Computed values

| Compound | Space group | System | measured | Method | Remark | Result |
|---|---|---|---|---|---|---|
| 2H-SiC | P63mc | - | SiC (6H, P63mc): hole mass = 1 m_e (single overall value) | DFT (PBEsol) | - | hole mass (harmonic mean over directions) 0.725 m_e |
| ZnS | P63mc | +3.38% shear strain between [1-100] and [0001] | unstrained ZnS (phase not stated): hole mass = 0.58 m_e | DFT (PBE) | - | hole mass (harmonic mean over directions) 0.414 m_e; energy relative to the unstrained cell 2.076 meV/atom; shear stress 0.972 GPa |
| Zn4SiS6 | Cc, #9 | - | - | AM05 | - | hole mass (harmonic mean over directions) 0.657 m_e |
| Mo2S3Se | - | free-standing 2D crystal, biaxial strain ε_∥ = +1% | - | GFN1-xTB (tight binding) | - | hole mass (harmonic mean over directions) 1.215 m_e; energy relative to the unstrained cell 2.029 meV/atom; mean in-plane stress, positive in tension 1.017 N/m |
| titanium orthosilicate | F-43m, #216 | under an applied pressure of 6 GPa | - | DFT (PBEsol) | doubtful | hole mass (harmonic mean over directions) 1.614 m_e |
| SnSiC2 | P63mc, #186 | applied [1-100]–[0001] shear of +1.5% | - | DFT (PBE) | - | hole mass (harmonic mean over directions) 0.474 m_e; energy relative to the unstrained cell 0.889 meV/atom; shear stress 1.383 GPa |
| SnSi2GeO8 | P1, #1 | - | - | r2SCAN+D3(BJ)-ATM | doubtful | hole mass (harmonic mean over directions) 3.284 m_e |
| ZnMg2CdS3Se | Cm, #8 | (001)-plane biaxial strain: +2.4%, cell clamped out of plane | - | DFT (PBEsol) | - | hole mass (harmonic mean over directions) 0.461 m_e; energy relative to the unstrained cell 9.567 meV/atom; mean in-plane stress, positive in tension 2.836 GPa |
| Pb2SnTiO6 | P4/mmm | - | - | DFT (PBEsol) | - | hole mass (harmonic mean over directions) 0.462 m_e |
| HZO | Pc, #7 | - | - | DFT (PBEsol) | doubtful | hole mass (harmonic mean over directions) 2.640 m_e |
| Si5GeN8 | Pm, #6 | (001) in-plane biaxial strain of -3% | - | r2SCAN meta-GGA | doubtful | hole mass (harmonic mean over directions) 1.354 m_e; energy relative to the unstrained cell 30.42 meV/atom |
| Ga3AlB2N6 | Cm | at 2.5 GPa | - | DFT-LDA | doubtful | hole mass (harmonic mean over directions) 0.708 m_e |
| InGaAlN3 | Cm | - | - | DFT (PBE) | doubtful | hole mass (harmonic mean over directions) 0.372 m_e |
| SnPtS4 | - | sheet | - | DFT (PBE) | - | hole mass (harmonic mean over directions) 0.492 m_e; mean in-plane Young's modulus of the sheet 76.94 N/m |
| zirconium titanate | Cmmm, #65 | (001) in-plane biaxial strain of +0.5% | - | DFT (PBEsol) | - | hole mass (harmonic mean over directions) 2.069 m_e; energy relative to the unstrained cell 0.507 meV/atom; mean in-plane stress, positive in tension 1.752 GPa |
| Sc3InO6 | R3, #146 | - | - | DFT (PBEsol) | - | hole mass (harmonic mean over directions) 2.165 m_e |
| cubic lead zirconate | - | - | - | RPBE | doubtful | hole mass (harmonic mean over directions) 1.711 m_e |
| AsSbSTe2 | - | free-standing 2D crystal, biaxial strain ε_∥ = -1.5% | - | DFT (PBEsol) | - | hole mass (harmonic mean over directions) 0.198 m_e; energy relative to the unstrained cell 3.820 meV/atom; mean in-plane stress, positive in tension -1.503 N/m |
| Al5PSb4 | R3m, #160 | - | - | DFT (PBE) | doubtful: the gap is so narrow that the bands may be inverted | hole mass (harmonic mean over directions) 0.177 m_e |
| LaPb2TaO6 | R-3 | - | - | WC | doubtful | hole mass (harmonic mean over directions) 0.763 m_e |
| MoSnNa2O6 | R-3, #148 | - | - | DFT (PBE) | - | hole mass (harmonic mean over directions) 3.411 m_e |
| magnesium aluminate | R3m, #160 | (0001) in-plane biaxial strain of -1.5% | - | DFT (PBE) | - | hole mass (harmonic mean over directions) 1.584 m_e; energy relative to the unstrained cell 6.192 meV/atom; mean in-plane stress, positive in tension -6.661 GPa |
| AlBN2 | P3m1, #156 | (0001) in-plane biaxial strain of -1.5% | - | DFT (PBEsol) | - | hole mass (harmonic mean over directions) 1.156 m_e; energy relative to the unstrained cell 7.103 meV/atom; mean in-plane stress, positive in tension -9.578 GPa |
| AlScLi2O4 | P-3m1, #164 | - | - | DFT-LDA | - | hole mass (harmonic mean over directions) 1.056 m_e |
| AlBaBO3F2 | P-62c, #190 | +1.5% strain along [0001], no Poisson relaxation | - | r2SCAN meta-GGA | doubtful | hole mass (harmonic mean over directions) 4.720 m_e |
| Ti2SnSr3O9 | Cmmm, #65 | - | - | LDA+U | - | hole mass (harmonic mean over directions) 1.143 m_e |
| In2PI | R3m, #160 | - | - | PBE+D3(BJ) | - | hole mass (harmonic mean over directions) 0.490 m_e |
| rutile tin dioxide | P42/mnm, #136 | (001) in-plane biaxial strain of -1% | - | DFT (PBE) | - | hole mass (harmonic mean over directions) 1.426 m_e; energy relative to the unstrained cell 2.298 meV/atom; mean in-plane stress, positive in tension -2.689 GPa |
| AlSc2N3 | Immm, #71 | (001)-plane biaxial strain: +1%, cell clamped out of plane | - | DFT (PBE) | - | hole mass (harmonic mean over directions) 0.408 m_e |
| ferroelectric LiTaO3 | R3c | +1% biaxial strain in the (0001) plane, other dimensions held | - | DFT (PBE) | doubtful | hole mass (harmonic mean over directions) 2.113 m_e |
| Zr3HfO8 | C222, #21 | (100)-plane biaxial strain: +3%, cell clamped out of plane | - | DFT (PBE) | doubtful | hole mass (harmonic mean over directions) 2.224 m_e |
| palladium diarsenide | C2/c, #15 | - | - | DFT-LDA | - | hole mass (harmonic mean over directions) 0.374 m_e; shear modulus (Hill average) 45.84 GPa; Young's modulus (Hill average) 118.7 GPa; Poisson's ratio (Hill average) 0.295; longitudinal speed of sound in a polycrystal 4.585 km/s |